Simulation summary

According to r2SCAN meta-GGA, interstitial H in amorphous In-Sn-Zn oxide (In:Sn:Zn = 3:1:2) (mean over O sites bonded to 3 In) (remark: a learned potential made the glass; not checked against measurements) has an E − ⟨E⟩ over O sites at q = +1 of -0.30 eV.
At the r2SCAN meta-GGA level, interstitial H in amorphous In-Ga-Mg oxide (In:Ga:Mg = 1:1:1) (mean over O sites bonded to 1 In + 1 Ga + 2 Mg) (remark: a learned potential made the glass; not checked against measurements) shows an E − ⟨E⟩ over O sites at q = +1 of 0.06 eV.
According to r2SCAN meta-GGA, interstitial H in amorphous In-Ga-Sn-Zn oxide (In:Ga:Sn:Zn = 2:1:1:2) (mean over O sites bonded to 1 In + 1 Sn + 1 Zn) (remark: a learned potential made the glass; not checked against measurements) has an E − ⟨E⟩ over O sites at q = +1 of -0.22 eV.